First-principles data

## Sc2Zn intermetallic (Pnma), (100) face, d_slab = 12.3 Å
PBEsol results
work function: 3.0 eV

## TiPd2 intermetallic, (001)-cut slab, about 9 Å thick, with platinum in place of the outermost palladium
HSE06 results
work function: 4.9 eV

## scandium indium selenide Sc2InSe (R-3m), (11-20) face, d_slab = 3.6 Å
r²SCAN results
work function: 3.6 eV

## Zr3Sn intermetallic (Pm-3m), (111) face, d_slab = 15.3 Å
WC results
work function: 4.1 eV

## BaAg5Zn2 intermetallic (Immm), (100) face, d_slab = 10.4 Å
r²SCAN+rVV10 results
work function: 3.5 eV

## Rb2MnCu2Te4, (110) film, about 8 Å thick (on the ordered crystal's own axes), with S for the outermost Te
HSE06 results
work function: 4.6 eV

## titanium molybdenum germanide Ti2MoGe2 (P4/mbm), (101) face, d_slab = 12.3 Å
PBEsol results
work function: 4.0 eV

## ordered Ba0.5Sr0.5 (10-10) surface (P-3m1), d_slab = 11.0 Å
r²SCAN results
work function: 2.4 eV

## ScZrBi intermetallic, (001)-cut slab, ~8 Å thick, indexed on the ordered crystal's axes
mTASK results
work function: 1.9 eV

## SrRh2Sn2 intermetallic (P4/nmm), (100) face, d_slab = 4.5 Å
optPBE-vdW results
work function: 3.7 eV

## MgCo3Al2 intermetallic (P4/mmm), (110) face, d_slab = 4.0 Å
HSE06 results
remark: doubtful
work function: 3.9 eV

## Mg2Cd3S5 (R-3m), (11-20) surface, 5.6 Å film
r²SCAN+D4 results
work function: 4.8 eV

## TaMn intermetallic (Pm-3m), (110) face, d_slab = 8.6 Å
HISS results
work function: 4.9 eV

## YPdGa intermetallic (Pnma), (001) face, d_slab = 11.3 Å
r²SCAN+SOC results
work function: 3.1 eV

## BaCaZn intermetallic, (100)-cut slab, thickness t ≈ 14 Å (ordered-cell indices), Mg substitution at the outermost Ca sites
vdW-DF3-opt2 results
work function: 3.0 eV

## plutonium osmium silicide PuOs2Si2 (I4/mmm), (100) face, d_slab = 6.1 Å
LDA results
work function: 4.6 eV

## Ag2In2Sn intermetallic (P4/mbm), (101) face, d_slab = 6.1 Å
HSE06 results
work function: 4.0 eV

## Mg2ZrRh intermetallic (I4/mmm), (100) face, d_slab = 4.3 Å
PBEsol results
work function: 3.7 eV

## scandium palladium silicide ScPdSi (Pnma), (001) face, d_slab = 3.7 Å
r²SCAN+SOC results
work function: 3.3 eV

## BaIn3Bi2 (C2/m), (110) surface, 10.6 Å film
HSE06 results
work function: 3.5 eV

## Hf2Ta2C3 (C2/m), (001) surface, 10.6 Å film
HSE06 results
work function: 3.9 eV

## Sb5Se8 (F-43m), (001) surface, 5.8 Å film
HSE06 results
work function: 4.8 eV

## MgLa2 intermetallic (Cmcm), (001) face, d_slab = 11.4 Å
vdW-DF results
remark: doubtful: the cells may differ in a second way, such as a distortion that only some of them made, so their differences needn't come from the stated change
work function: 2.4 eV

## Ba2PtAuAl4 intermetallic, (010)-cut slab, ~8 Å thick, indexed on the ordered crystal's axes
PBEsol results
work function: 3.7 eV